First-principles data

Li2PbSn [F-43m, cubic] was studied in DFT-r2SCAN (remark: without LO-TO splitting), where its highest zone-center phonon frequency equals 214 cm-1.

Within RPA@PBEsol, MnRuTa2 [P4/mmm, tetragonal] (remark: doubtful: it includes the strain energy of another functional's geometry) is found to have a formation energy of -0.30 eV/atom.

Ca4O8SiSn [Cmmm, orthorhombic] was studied in DFT-HSE06, where its density equals 4.294 g/cm³, its mean distance to the nearest neighbour equals 1.967 Å, its lattice constant a equals 5.336 Å, its lattice constant b equals 11.87 Å, its lattice constant c equals 5.315 Å and its mean distance from the Sn site to its 6 nearest neighbours equals 2.008 Å.

GaNi2O6Sb [R3, rhombohedral] was studied in DFT-HSE06, where its computed band gap equals 3.23 eV.

trirutile O6V2W (uniaxially strained by +0.75% along [100]) was studied in DFT-PBEsol, where its net magnetic moment equals 0.39 μB/atom.

Within DFT-r2SCAN, Al2In2PSb3 [R3m, rhombohedral] (fixed In2Ga2PSb3 cell) (remark: doubtful: the gap is so narrow that the bands may be crossed or inverted) is found to have a computed smallest direct gap of 0.055 eV.

As2SbSn4 [Ama2, orthorhombic] was studied in DFT-r2SCAN (remark: doubtful: it includes the strain energy of another functional's geometry), where its formation energy equals 0.04 eV/atom.

C10Cl8 [P21/c] was studied in vdW-DF3-opt2, where its formation energy equals -0.06 eV/atom.